First-principles data

Within DFT (r2SCAN), interstitial F in amorphous Ga-Zn-O with an Ga/Zn atomic ratio of 5/1 (at a site where it rests at charge -1 as a fluoride ion, with F bonded to Ga at 2.09 Å, Ga at 2.10 Å, Ga at 2.23 Å, Ga at 2.30 Å, Fermi level at the conduction band minimum, against ½F2) (remark: a learned potential made the glass; not checked against measurements; one site in one model) is found to have an energy required to form the defect in charge state -1 of -3.53 eV.
Within r²SCAN ΔSCF on r²SCAN+rVV10 geometries, an N atom (in C6H17HfN2O; bonded to 2 C and Hf; one of 2 alike) of the adsorbed product of the step O-Hf(NEtMe)3* + H2O → O-Hf(NEtMe)2(OH)* + HNEtMe (earlier: Hf(NEtMe)4 binds at O-H and loses NEtMe as HNEtMe) on α-cristobalite SiO2(101) with 4.9 single silanols per nm² (coverage 0.61 per nm²) (remark: not checked against measurements; the product may have lower forms) is found to have a N 1s binding energy shift vs. N bound to 2 C and Hf in gaseous TEMAH of -0.03 eV.
Within harmonic transition-state theory on RPBE//rev-vdW-DF2, the reaction MoH2Cp2* + O* → MoH2(Cp)* + cyclo[CH(O)CHCHCHCH]* on Mo(111) (remark: an adsorbate's ring lies on the surface, and has nearly left its metal; the barrier may be far too high, as the path may not begin at the reactant's lowest pose; DFT didn't follow the whole path) is found to have a log10 of the forward rate constant in site⁻¹ s⁻¹ at 200 °C and unit coverages of -8.3, a log10 of the forward rate constant in site⁻¹ s⁻¹ at 300 °C and unit coverages of -4.6 and a log10 of the forward rate constant in site⁻¹ s⁻¹ at 400 °C and unit coverages of -1.9.
Within DFT (r2SCAN), cleavage on the (001) plane of NiGe in Pnma (MnP-type structure, axes b < a < c, cut between atomic planes 1.00 Å apart, with Ge outermost on both sides) is found to have a decohesion stress at 0.15 Å opening without atomic relaxation of 13.1 GPa, a decohesion stress at 0.3 Å opening without atomic relaxation of 19.9 GPa, a decohesion stress at 0.45 Å opening without atomic relaxation of 22.3 GPa, a decohesion stress at 0.6 Å opening without atomic relaxation of 22.9 GPa, a decohesion stress at 0.8 Å opening without atomic relaxation of 21.1 GPa and a decohesion stress at 1.05 Å opening without atomic relaxation of 17.4 GPa.
The tungsten–oxygen complex (W$_\text{Hf}$–O$_\text{i}$) in ordered Hf$_{0.5}$Zr$_{0.5}$O$_2$ in Pc (polar orthorhombic phase, Hf and Zr in alternate (001) planes, charge -1, spin 1/2, about C1 symmetry, nucleus: Hf with 7 O at 2.02 to 2.35 Å, 3.66 Å from the atom with the most spin) was studied in DD-PBE0 on HSE06 geometries (remark: hardly checked against measurements for such a metal; the isotropic part lacks core polarization), where its ¹⁷⁷Hf isotropic hyperfine parameter a$_{iso}$ equals 8.82 MHz and its ¹⁷⁷Hf anisotropic hyperfine parameter b (A∥ = a + 2b) equals 0.52 MHz.
An O atom (bonded to 4 In at 2.20 to 2.33 Å) in amorphous In-Zn-O with In:Zn = 2:1 (sample 4, generated by quenching, no defect introduced) was studied in DFT (r2SCAN) (remark: such values missed their lab check; a learned potential made the glass), where its NQCC C_Q for ¹⁷O equals -1.93 MHz and its EFG asymmetry parameter η equals 0.36.
Within r²SCAN+rVV10, the etch step (*N)2(*NH)SiCl + H2O(g) → (*N)2SiCl(OH)···*NH2 (H2O adding across the Si-N back bond (to *NH)) on β-Si$_3$N$_4$(0001) surface with 6.0 Cl atoms and 6.0 NH groups per nm² (1.50 nm² surface cell) (remark: not checked against measurements) is found to have an E$_{ads}$ of the reactant (negative if bound) of -0.17 eV and an E(product) − E(separated reactants) at the best site found of 1.42 eV.
Within DFT (r2SCAN), the Σ83 (735)[11-2] symmetric tilt grain boundary in rock-salt ZrN is found to have a radius of the largest interstitial hole, to the nearest nucleus of 2.20 angstrom.
An O atom (bonded to 1 In and 3 Zn; 3.42 Å from the defect) at an O vacancy (charge +2; the missing O was bonded to 2 In and 1 Zn; nearest metals In at 2.4 Å, In at 2.4 Å, Zn at 2.7 Å, Zn at 3.0 Å and Zn at 3.4 Å) in amorphous In-Zn-O with In:Zn = 1:3 was studied in DFT (r2SCAN) (remark: such values missed their lab check; a learned potential made the glass), where its NQCC C_Q for ¹⁷O equals 2.56 MHz and its EFG asymmetry parameter η equals 0.28.
Within r²SCAN on HSE06 geometries, the germanium–nitrogen complex (Ge$_\text{La}$–N$_\text{O}$) in A-type La$_2$O$_3$ (charge +3, spin 1/2, on the O site with 4 La at a mean 2.39 Å, about C1 symmetry, nucleus: La with 6 O at 2.29 to 2.76 Å and 1 N at 2.71 Å, 2.71 Å from the atom with the most spin) is found to have a spin density integrated over the atom's Voronoi cell of 0.003 electrons.
Within PBEsol on HSE06 geometries, the carbon–fluorine complex (C$_\text{O}$–F$_\text{O}$) in c-In$_2$O$_3$ (charge 0, spin 1/2, about C1 symmetry, nucleus: O with 4 In at 2.13 to 2.22 Å, 3.42 Å from the atom with the most spin) (remark: this charge is never the stable one) is found to have an isotropic hyperfine parameter a for ¹⁷O of -8.46 MHz, an anisotropic ¹⁷O hyperfine coupling constant b (A∥ = a + 2b) of -5.86 MHz, an oxygen-17 quadrupole coupling constant (QCC) of 1.28 MHz and a spin density integrated over the atom's Voronoi cell of 0.037 electrons.
The band of the antisymmetric C-H stretch of CH3 bonded to Si (6 modes per cell) at the reacting site before the step O-SiMe3* + ZnEt2 → O-ZnEt* + SiMe3Et (earlier: SiMe3(NMe2) binds at O-H and loses NMe2 as HNMe2) on hydroxylated alpha-Al$_2$O$_3$ (0001) carrying 15.3 × 10¹⁴ bridging OH/cm² (cell area 1.4 nm²) was studied in DFT (PBEsol) (remark: such values missed their lab check in r2SCAN+rVV10), where its harmonic vibrational frequency (intensity-weighted average) equals 3024 1/cm.